{"compound": "Fr₂CaSnCl₆", "space_group": "Fm3̄m", "method": "r2SCAN+rVV10", "theoretical E_g (direct) [eV]": 3.91, "theoretical band gap including spin-orbit coupling [eV]": 3.80, "theoretical direct gap E_g,dir with spin-orbit coupling included [eV]": 3.80}
{"compound": "double perovskite Sr₂NdSbO₆", "method": "HSE06", "remark": "4f levels left out", "theoretical E_g (direct) [eV]": 5.71, "theoretical band gap including spin-orbit coupling [eV]": 5.53, "theoretical direct gap E_g,dir with spin-orbit coupling included [eV]": 5.71}